## MnFe₅Ni₄ [P4mm]
MEAM (force field) results
polycrystalline shear modulus in the Voigt-Reuss-Hill approximation: 61.36 GPa
Young's modulus E in the Hill approximation: 164.7 GPa
elastic constant C11: 301.2 GPa
elastic constant C12: 85.95 GPa
elastic constant C13: 131.1 GPa
elastic constant C33: 261.5 GPa